Q: What does HSE06 give for a rhombohedral Sc4Pt2AgZn(11-20) slab (space group No. 166) (7.0 Å thick layer)?
A: The electronic DOS in a window of about ±0.2 eV centered on the Fermi energy is 0.572 states/eV per atom.

Task: estimate the SevenNet-l3i5 (machine-learned potential) result for orthorhombic Ag2Au6Sn (space group No. 44).
Answer: arithmetic mean of the Voigt and Reuss shear moduli 5.61 GPa, Young's modulus (Voigt–Reuss–Hill average) 16.54 GPa, highest zone-center phonon frequency of the computed cell 122.0 cm^-1, ΔE_mix vs. I4/mmm Au8Sn and I4/mmm Ag8Sn -16.22 meV/atom, Voigt-Reuss-Hill Poisson ratio ν_VRH 0.473 and vL (polycrystal) 2.726 km/s

Task: estimate the LDA result for a tetragonal BaAu2InSn(100) slab (space group No. 119) (6.9 Å thick layer) (remark: doubtful).
Answer: electronic DOS in a window of about ±0.2 eV centered on the Fermi energy 0.619 states/eV per atom

Task: estimate the r2SCAN result for a neutral niobium vacancy (V_Nb) in rhombohedral TaNbMo2C3 (space group No. 160) (28-atom supercell, referenced to the pure elements).
Answer: defect formation enthalpy ΔHf 3.94 eV

Task: estimate the TPSS result for a monoclinic KCl2(010) slab (space group No. 12) (6.5 Å thick layer).
Answer: CBM depth below vacuum 2.97 eV

Q: What does MACE-MPA-0 (machine-learned potential) give for tetragonal LuCuCoP2 (space group No. 119)?
A: The incompressibility is 148 GPa.

Task: estimate the HSE06 result for a monoclinic Ca2O2Cl3(010) slab (space group No. 12) (6.0 Å thick layer).
Answer: E_vac − EF 6.16 eV

Task: estimate the PBEsol result for a lanthanum dopant on a niobium site (La_Nb) in WC-type NbN (substituted fraction x = 1/18).
Answer: substitutional energy 3.74 eV

Q: What does SevenNet-0 (machine-learned potential) give for a neutral S vacancy (site 2 of 3) in Pb2Sn4S3Se3 (space group P3m1) (36-atom cell, from the pure elements)?
A: The defect formation enthalpy ΔHf is 0.99 eV.

Task: estimate the HSE06 result for an orthorhombic MgCd2S2Se(100) slab (space group No. 44) (4.1 Å thick layer).
Answer: calculated electronic band gap 3.32 eV

Task: estimate the r2SCAN result for a neutral Pd vacancy (site 5 of 5) in Sc3Pd12Sn (space group P4/mmm) (32-atom cell).
Answer: average outward movement of the atoms coordinating the defect site -0.036 Å and maximum host-atom displacement 0.122 Å

Q: What does r2SCAN give for the (100) surface of Nb6WPt (space group I4/mmm) (9.2 Å film)?
A: The mean nearest-neighbor separation is 2.729 Å, the geometric slab thickness excluding atomic radii is 6.913 Å and the minimum atomic pair distance r_min is 2.643 Å.

Q: What does rev-vdW-DF2 give for monoclinic Ca4Hf4Ge4O19Cl (space group No. 5)?
A: The calculated largest energy gap near the Fermi level is 3.326 eV and the calculated E_LUMO − E_HOMO is 0.000 eV.

Task: estimate the HSE06 result for an orthorhombic WCr(001) slab (space group No. 74) (12.8 Å thick layer).
Answer: E_vac − EF 4.96 eV

Task: estimate the rev-vdW-DF2 result for a magnesium dopant on a calcium site (Mg_Ca) in orthorhombic CaTl2O4 (space group No. 63) (substituted fraction x = 1/6) (remark: doubtful: it includes the strain energy of another functional's geometry).
Answer: substitutional energy 1.94 eV

Task: estimate the PET-OMat-S (machine-learned potential) result for In2AlP2As (space group P1).
Answer: volume 25.3 Å³/atom

Task: estimate the LDA result for tetragonal Y2Sc2Ge2N (space group No. 139).
Answer: electronic DOS in a window of about ±0.2 eV centered on the Fermi energy 0.821 states/eV per atom

Task: estimate the BLYP result for an orthorhombic HfW2TiO8(001) slab (space group No. 71) (10.3 Å thick layer).
Answer: electronic DOS in a window of about ±0.2 eV centered on the Fermi energy 0.509 states/eV per atom

Q: What does PBEsol+U give for an ultrathin sheet of tetragonal FeWO4Cl (space group No. 129) (1L) (remark: not the ground state)?
A: The CBM depth below vacuum is 5.80 eV.

Task: estimate the r²SCAN+rVV10 result for a tetragonal FeCu8(100) slab (space group No. 139) (7.6 Å thick layer) (remark: not the ground state; doubtful).
Answer: spin polarization P close to the Fermi level -30.58 %

Q: What does r²SCAN+SOC give for a monoclinic Y6SiTe3S2(010) slab (space group No. 12) (12.2 Å thick layer) (remark: doubtful: it includes the strain energy of another functional's geometry)?
A: The surface energy γ is 0.88 J/m^2.

Task: estimate the PBEsol result for a silver dopant on a magnesium site (Ag_Mg) (site 1 of 3) in orthorhombic Mg3Zr2Ga3 (space group No. 47) (substituted fraction x = 1/12).
Answer: substitutional energy -0.25 eV

Task: estimate the r2SCAN result for neutral lithium in an interstitial position (Li_i) in tetragonal K3ZnF6 (space group No. 87) (30-atom supercell, referenced to the pure elements).
Answer: defect formation enthalpy ΔHf -5.13 eV

Q: What does PBEsol give for tetragonal Zr4PtIn2Ga (space group No. 139)?
A: The electronic DOS in a window of about ±0.4 eV centered on the Fermi energy is 0.696 states/eV per atom, the arithmetic mean of the Voigt and Reuss shear moduli is 51.34 GPa, the Young's modulus (Voigt–Reuss–Hill average) is 134.3 GPa, the highest zone-center phonon frequency of the computed cell is 240.3 cm^-1, the ΔE_mix vs. P4/mmm Zr4PtIn3 and P4/mmm Zr4PtGa3 is 15.53 meV/atom and the Voigt-Reuss-Hill Poisson ratio ν_VRH is 0.308.